Calculated properties

N_O-Na_Mg in MgO (charge -1, spin 1/2, about C4v symmetry, nucleus: Mg with 5 O at 2.09 to 2.14 Å and 1 N at 2.12 Å, 2.12 Å from the atom with the most spin, mean of 4 alike) was studied in r²SCAN on HSE06 geometries, where its ²⁵Mg nuclear quadrupole coupling constant equals -5.71 MHz and its net spin within the atom's Voronoi cell equals -0.003 electrons.

Mg_Si-Na_i in quartz (SiO2) in P3221, #154 (charge 0, spin 1/2, about C1 symmetry, nucleus: Mg with 4 O at 1.82 to 1.97 Å, part of the defect, 1.97 Å from the atom with the most spin) was studied in DD-PBE0 on HSE06 geometries (remark: the sign means little, as η is near 1), where its ²⁵Mg nuclear quadrupole coupling constant equals -19.7 MHz.

Within DD-PBE0 on HSE06 geometries, Mg_Si-P_Si in 4H-SiC (4H polytype, charge +1, spin 1, on the quasi-cubic site of Si and the quasi-cubic site of Si, about C1 symmetry, nucleus: Mg with 4 C at 2.08 to 2.15 Å, part of the defect, 2.15 Å from the atom with the most spin) is found to have a ²⁵Mg nuclear quadrupole coupling constant of -12.8 MHz and a net spin within the atom's Voronoi cell of 0.098 electrons.